crystal	space group	system	method	remark	result
Ca3Mg4Sr	P4/mmm, tetragonal	neutral Sr_Mg defect, 32-atom cell	DFT (r2SCAN)	doubtful: the result may have an error that comes from the set-up or the analysis	mean outward shift of the defect site's first shell of neighbours 0.078 Å
SnGe7Se7Te	Pmm2	neutral Se vacancy (site 1 of 5), 32-atom cell	DFT (r2SCAN)	doubtful: the cell's symmetry or starting geometry may have kept it from a lower structure	mean outward shift of the defect site's first shell of neighbours -0.031 Å; largest shift of a host atom 0.171 Å
AlIn2N3	P3m1, trigonal	neutral Vac_In defect (site 3 of 4), 36-atom cell	DFT (r2SCAN)	-	mean outward shift of the defect site's first shell of neighbours 0.092 Å; largest shift of a host atom 0.166 Å
MgHfPtPd	F-43m	neutral Pt-on-Hf antisite, 32-atom cell	DFT (r2SCAN)	-	mean outward shift of the defect site's first shell of neighbours 0.052 Å; largest shift of a host atom 0.119 Å
GaSrZn	Imm2, orthorhombic	neutral Vac_Sr defect (16-fold site), 24-atom cell	DFT (r2SCAN)	-	mean outward shift of the defect site's first shell of neighbours -0.054 Å; largest shift of a host atom 0.106 Å
IrMgZn	C2/m, monoclinic	neutral Ir_Mg defect, 36-atom cell	DFT (r2SCAN)	-	mean outward shift of the defect site's first shell of neighbours -0.044 Å; largest shift of a host atom 0.244 Å
MnGaAl	P42/mmc	neutral Ga-on-Mn antisite, 24-atom cell	DFT (r2SCAN)	-	mean outward shift of the defect site's first shell of neighbours 0.050 Å; largest shift of a host atom 0.095 Å
Al3Ba2	P-1, triclinic	neutral Vac_Al defect (site 1 of 2), 30-atom cell	DFT (r2SCAN)	-	mean outward shift of the defect site's first shell of neighbours -0.086 Å; largest shift of a host atom 0.351 Å
orthorhombic GeMnNi	Pnma, orthorhombic	neutral Ge_Mn defect, 24-atom cell	DFT (r2SCAN)	-	mean outward shift of the defect site's first shell of neighbours 0.024 Å; largest shift of a host atom 0.109 Å
GaNi4Zr	F-43m, cubic	neutral Vac_Ga defect, 24-atom cell	DFT (r2SCAN)	-	mean outward shift of the defect site's first shell of neighbours -0.015 Å; largest shift of a host atom 0.152 Å
Hf2Zr2S5Se3	Pm	neutral Se vacancy (site 3 of 3), 24-atom cell	r2SCAN+D3(BJ)	-	mean outward shift of the defect site's first shell of neighbours 0.051 Å; largest shift of a host atom 0.123 Å
Bi2Cl7Tl	P-1, triclinic	neutral Vac_Cl defect (site 5 of 7), 40-atom cell	DFT-PBEsol	-	mean outward shift of the defect site's first shell of neighbours 0.517 Å; largest shift of a host atom 1.136 Å
CuHfKS3	Cmcm, orthorhombic	neutral Hf_Cu defect, 36-atom cell	DFT (r2SCAN)	-	mean outward shift of the defect site's first shell of neighbours 0.120 Å; largest shift of a host atom 0.194 Å
Pt2PdAu9	P4/mmm	neutral Au-on-Pt antisite, 24-atom cell	DFT (r2SCAN)	-	mean outward shift of the defect site's first shell of neighbours 0.015 Å; largest shift of a host atom 0.028 Å
MgLa2CoC	P4/mmm	neutral Co vacancy, 30-atom cell	DFT (r2SCAN)	-	mean outward shift of the defect site's first shell of neighbours 0.253 Å; largest shift of a host atom 0.253 Å
As5Ga5In2P2	Imm2, orthorhombic	neutral Vac_As defect (site 3 of 5), 28-atom cell	DFT (r2SCAN)	-	mean outward shift of the defect site's first shell of neighbours -0.210 Å; largest shift of a host atom 0.455 Å
Pt5Se9Te	P1, triclinic	neutral Vac_Pt defect (site 2 of 5), 30-atom cell	r2SCAN+rVV10	-	mean outward shift of the defect site's first shell of neighbours 0.066 Å; largest shift of a host atom 0.167 Å
Ag2ScZn	P4mm, tetragonal	neutral Ag_Sc defect, 32-atom cell	DFT (r2SCAN)	-	mean outward shift of the defect site's first shell of neighbours -0.032 Å; largest shift of a host atom 0.070 Å
CdZn3S3Se	P3m1	neutral Se vacancy, 32-atom cell	DFT (r2SCAN)	-	mean outward shift of the defect site's first shell of neighbours -0.257 Å; largest shift of a host atom 0.547 Å
Mo4S2SeTe5	P3m1, trigonal	neutral Vac_Mo defect (site 1 of 4), 36-atom cell	r2SCAN+rVV10	-	mean outward shift of the defect site's first shell of neighbours 0.041 Å; largest shift of a host atom 0.224 Å
Cd2Pb2SSe3	P1, triclinic	neutral Vac_Cd defect (next to 2 S and 2 Se), 32-atom cell	hybrid DFT (HSE06)	-	mean outward shift of the defect site's first shell of neighbours 0.392 Å; largest shift of a host atom 0.958 Å
Ni5Ga2Si	I4/mmm	neutral Si vacancy, 32-atom cell	DFT (r2SCAN)	-	mean outward shift of the defect site's first shell of neighbours 0.013 Å; largest shift of a host atom 0.098 Å
CdS6Zn5	Cm, monoclinic	neutral Vac_Zn defect (site 4 of 5), 24-atom cell	DFT (r2SCAN)	-	mean outward shift of the defect site's first shell of neighbours 0.065 Å; largest shift of a host atom 0.126 Å
N12P6SeZn4	I-43m, cubic	neutral Se_P defect, 46-atom cell	hybrid DFT (HSE06)	-	mean outward shift of the defect site's first shell of neighbours 0.214 Å; largest shift of a host atom 0.222 Å
CoMg2Zn3	R-3m, rhombohedral	neutral Vac_Mg defect, 24-atom cell	DFT (r2SCAN)	-	mean outward shift of the defect site's first shell of neighbours -0.016 Å; largest shift of a host atom 0.143 Å
AlInS3	P63/mmc, hexagonal	neutral Vac_In defect, 30-atom cell	DFT (r2SCAN)	-	mean outward shift of the defect site's first shell of neighbours 0.051 Å; largest shift of a host atom 0.629 Å
BrClRbTl	P4/mmm, tetragonal	neutral Cl_Br defect, 32-atom cell	DFT (r2SCAN)	-	mean outward shift of the defect site's first shell of neighbours -0.063 Å; largest shift of a host atom 0.074 Å
Pd5CuSn2	Pbam	neutral Pd vacancy (site 1 of 3), 32-atom cell	DFT (r2SCAN)	-	mean outward shift of the defect site's first shell of neighbours -0.035 Å; largest shift of a host atom 0.073 Å
CaSnSr2Te4	P2/m, monoclinic	neutral Vac_Ca defect, 32-atom cell	DFT (r2SCAN)	-	mean outward shift of the defect site's first shell of neighbours 0.074 Å; largest shift of a host atom 0.170 Å
Ge3Sb2SeTe5	Cm	neutral Te vacancy (site 5 of 5), 33-atom cell	r2SCAN+rVV10	-	mean outward shift of the defect site's first shell of neighbours 0.297 Å; largest shift of a host atom 0.308 Å
CrFeGeRu	R3m, rhombohedral	neutral Ru_Cr defect, 32-atom cell	DFT-PBEsol	-	mean outward shift of the defect site's first shell of neighbours 0.028 Å; largest shift of a host atom 0.050 Å
P2Pd5Sr2	P4/mmm, tetragonal	neutral Vac_Sr defect (12-fold site), 36-atom cell	DFT (r2SCAN)	-	mean outward shift of the defect site's first shell of neighbours -0.126 Å; largest shift of a host atom 0.134 Å